When tetragonal In2AuSrGe (I4mm) is calculated with LDA, the D(E) averaged from about 0.2 eV below to about 0.2 eV above E_F is 0.263 states/eV per atom. We ran RPA@r²SCAN on cubic Be4SeO3 (P-43m) and found that its enthalpy of mixing ΔH_mix from the F-43m end members BeSe and BeO is 452.5 meV/atom. We ran r2SCAN on tetragonal In2MgGeN4 (I-42m) and found that its a is 4.838 Å, its cell length c is 9.295 Å, its ρ is 5.840 g/cm³ and its mean nearest-neighbor separation is 1.976 Å. We ran MGGAC on trigonal Ga2Ag2S3Te (P3m1) (external pressure of 1 GPa) and found that its D(E) averaged from about 0.2 eV below to about 0.2 eV above E_F is 0.288 states/eV per atom. We ran r2SCAN on orthorhombic TiSiO4 (Pmc2_1) and found that its heat of formation is -3.0 eV/atom. We ran PET-OMat-S (machine-learned potential) on trigonal Pb3GeSn2 (P3m1) and found that its heat of formation is 0.2 eV/atom. We ran rVV10 on monoclinic SeF4 (P2_1) (external pressure of 1 GPa) and found that its theoretical bandgap energy is 4.5 eV. When tetragonal Au3Zr (I4/mmm) is calculated with PBEsol, the volume per atom is 18 Å^3/atom.